Calculated properties

- bismuth oxysulphide (Bi2O2S) [P-3m1], biaxial ε_∥ = -1%, (0001) plane: HSE06 cell volume per atom 18.1 A^3/atom
- chalcopyrite GaAlN2, biaxial ε_∥ = +1.6%, (100) plane: MS-B86bl cell volume per atom 11.2 A^3/atom